Calculated properties

CoGeSTe [Cm] by DFT (PBEsol) => electronic DOS in a window of about ±0.2 eV centered on the Fermi energy 0.526 states/eV per atom
Al₂In₂N₃As [Pm], -3% equibiaxial strain in (001) by PET-MAD-S 1.6 (machine-learned potential) => strain-induced change in total energy 19.46 meV per atom, average in-plane stress (σxx + σyy)/2 (tensile > 0) -7.007 GPa